Simulation summary

crystal & system & functional & remark & specific resistance added to the clean boundary's [fΩ m²] & specific resistance [fΩ m²] & mean electron reflection probability [%] & Landauer conductance per area [×10¹⁵ S/m²] \\
\hline
Ag at the (10$\bar{1}$1)[1$\bar{2}$10] symmetric tilt boundary in hexagonal close-packed Ru & on Ru sites, solute coverage 2.53 atoms/nm² & r2SCAN + Landauer transport & this method missed its lab check on pure metals' clean boundaries; may not be converged & 0.183 & 0.467 & 43.1 & 0.9229 \\
silicon incorporated on the aluminum sublattice at the Σ5 (210) symmetric tilt grain boundary about [001] in CsCl-type RuAl & number of solute atoms per unit GB area = 2.51 nm⁻² & PBEsol + Landauer transport & the same calculation in r2SCAN missed its lab check on pure metals' clean boundaries; may not be converged & 0.24 & 1.94 & 72.2 & 0.3728 \\
aluminum at a Σ5 (001) twist boundary in body-centered cubic molybdenum & on Mo sites, solute coverage 1.01 atoms/nm² & r2SCAN + Landauer transport & this method missed its lab check on pure metals' clean boundaries; may not be converged & 0.030 & 1.15 & 58.7 & 0.5103 \\
fcc Cu Σ9 (114)[1$\bar{1}$0] symmetrical tilt grain boundary containing Ti & on Cu sites, solute coverage 3.69 atoms/nm² & PBEsol + Landauer transport & the same calculation in r2SCAN missed its lab check on pure metals' clean boundaries; a lower structure may exist; may not be converged & 0.294 & 0.412 & 31.9 & 0.7732 \\